Computed values

ZnEt2 adsorbed on hydroxylated rutile SnO2(110), with 4.7 terminal OH and 4.7 bridging OH per nm², coverage 0.78 per nm², reacted: split into ZnC2H5 (on O) and C2H5 (on O), 1 Zn-C bond opened | RPBE-D3//r²SCAN+rVV10 (remark: not checked against measurements; electrons probably enter the slab's conduction band, so it's sensitive to the cell and method; depends on the slab's thickness; other products may be lower) | adsorption energy of the reacted state relative to the gas-phase molecule (negative if exothermic): -1.38 eV